DFT results

1. cubic plutonium arsenide (PuAs) (space group Pm-3m): r2SCAN occupied As 4p band centre relative to EF -2.45 eV
2. rhombohedral CaTiB2O6 (space group R-3): r2SCAN Vzz(O) 5.52 ×10²¹ V/m², η of the EFG at O 0.93, magnitude of the O quadrupole coupling constant 3.42 MHz, O NQR frequency ν_NQR (highest line) 0.914 MHz